The reaction O-H* + SiH3(NEt2) → O-SiH3* + HNEt2 (first ligand exchange) on OH-covered a-SiO2 with 4.1 OH nm⁻² (1.45 nm² slab cell) was studied in r²SCAN+rVV10 (remark: not checked against measurements; one patch of a glass that a learned potential made), where its adsorption energy before reaction, E(adsorbed) − E(separated) equals -1.11 eV, its reaction energy ΔE, separated reactants → separated products equals -0.69 eV, its reaction energy for the lowest-energy site found, between separated reactants and separated products equals -0.80 eV, its E(adsorbed products) − E(separated reactants), before desorption equals -1.24 eV and its desorption energy of the gaseous product equals 0.56 eV. Within rev-vdW-DF2//r²SCAN+rVV10, the reaction Si2Cl6(g) → Si2Cl5* + Cl* (dissociative adsorption; the two halves go to the two atoms of one dimer) at whichever two nearby dimer atoms give the lowest path (bare Si and bare Si) on 2×1-reconstructed clean Si(001) (2.36 nm² slab cell) (remark: not checked against measurements) is found to have an adsorption energy before reaction, E(adsorbed) − E(separated) of -0.62 eV, a reaction energy relative to the separated reactants of -2.46 eV and a reaction energy at the most stable site found, from separated reactants to product of -2.62 eV.